Computed values

trigonal Ga₄Al₂AsSb₅ (P3m1), tin on the antimony site (site 3 of 5), 1 in 20 by DFT (PBEsol) (remark: doubtful: the moment doesn't fit the electron count, so bands are partly filled on this k-mesh) -> cell spin magnetic moment 0.555 μ_B, highest spin magnetic moment among all atomic sites 0.061 μ_B
rhombohedral Sc₃GaO₆ (R-3), zinc on the gallium site (site 1 of 2), 1 in 4 by r2SCAN meta-GGA -> cell spin magnetic moment 1 μ_B, highest spin magnetic moment among all atomic sites 0.152 μ_B
post-perovskite magnesium metagermanate (Cmcm), molybdenum on the germanium site, 1 in 6 by AK13 -> cell spin magnetic moment 1.999 μ_B
tetragonal ScGa₃Al₂N₆ (P-4m2), neutral nitrogen vacancy (site 2 of 3), 48-atom cell by r2SCAN meta-GGA (remark: doubtful: the moment doesn't fit the electron count, so bands are partly filled on this k-mesh) -> cell spin magnetic moment 0.560 μ_B, highest spin magnetic moment among all atomic sites 0.050 μ_B